Computed values

WC-type vanadium(III) nitride, +1% axial strain in the [1-100] direction; GFN1-xTB (tight binding); energy relative to the unstrained cell 0.967 meV/atom; uniaxial stress, positive in tension 2.809 GPa
LaYAl2O6 in P4/mmm, ε_biax = -1.5% in the (001) plane; PW91; energy relative to the unstrained cell 6.443 meV/atom; mean in-plane stress, positive in tension -6.316 GPa
gahnite (zinc aluminate), -1.6% axial strain in the [001] direction; DFT (PBE); energy relative to the unstrained cell 1.407 meV/atom; uniaxial stress, positive in tension -2.728 GPa
SbNbN2Cl2 in R3m, +2.25% shear, axes [1-100] and [0001]; PBE+D3(BJ); energy relative to the unstrained cell 0.299 meV/atom; shear stress 0.256 GPa
Sn2Si5Ge in P3m1, -0.5% axial strain in the [11-20] direction; MACE-MPA-0 (machine-learned potential); energy relative to the unstrained cell 0.170 meV/atom; uniaxial stress, positive in tension -0.438 GPa
W2MoS4Se2, free-standing 2D crystal, -3% in-plane biaxial strain; DFT (PBEsol); energy relative to the unstrained cell 30.49 meV/atom; mean in-plane stress, positive in tension -5.768 N/m
In3PAs2 in Pmm2, ε_biax = +1% in the (001) plane; GFN1-xTB (tight binding); energy relative to the unstrained cell 0.877 meV/atom; mean in-plane stress, positive in tension 0.519 GPa
SnGeBi4Se8, sheet, +1.2% biaxial strain in its plane; r2SCAN meta-GGA; energy relative to the unstrained cell 1.783 meV/atom; mean in-plane stress, positive in tension 1.117 N/m